First-principles data

When LiZrAs [P4/nmm] is calculated with the relaxation of a second structure type (r²SCAN), the change in DFT band gap on going to the half-Heusler structure is 0.00 eV and the volumetric change ΔV/V on adopting the C1_b (half-Heusler) structure is 14.5 %.
When hexagonal NaBeAs [No. 194] is calculated with the relaxation of a second structure type (r²SCAN+rVV10), the change in DFT band gap on going to the half-Heusler structure is 0.35 eV and the volumetric change ΔV/V on adopting the C1_b (half-Heusler) structure is -12.0 %.